DFT results

Calculations on the (010) surface of Au4CuGa (Cmmm) (10.9 Å film) with vdW-DF3-opt2 (remark: doubtful: it includes the strain energy of another functional's geometry) yield a surface energy γ of 1.04 J/m2. With GGA-PBEsol, we obtain for the RbH₂OF (010) surface (Pnma) (4.1 Å slab) (remark: doubtful: the cells may differ in a second way, such as a distortion that only some of them made, so their differences needn't come from the stated change) a surface energy γ of 0.23 J/m2. With r²SCAN, we obtain for the AlScN₂ (112̄0) surface (P3m1) (5.0 Å slab) a surface energy γ of 1.77 J/m2. Calculations on the (11-20) surface of Zr4GeC2S (P-6m2) (6.7 Å film) with PET-OMAD-S (machine-learned potential) yield a surface energy γ of 2.20 J/m2. Calculations on the Bi₂MgBa₂ (110) surface (Cmc2₁) (14.4 Å slab) with DFT-LDA (remark: doubtful: it includes the strain energy of another functional's geometry) yield a surface energy γ of 0.80 J/m2. Calculations on the PdLaSb₂ (100) surface (P4/nmm) (8.9 Å slab) with HSEsol (remark: doubtful: it includes the strain energy of another functional's geometry) yield a surface energy γ of 0.97 J/m2. With HSE, we obtain for the InZnY₂ (110) surface (Fm3̄m) (12.8 Å slab) (remark: doubtful: it includes the strain energy of another functional's geometry) a surface energy γ of 1.10 J/m2. Calculations on the (101) surface of NbRu3Ge2 (P4/mmm) (11.4 Å film) with mBEEF (remark: doubtful: it includes the strain energy of another functional's geometry) yield a surface energy γ of 2.06 J/m2.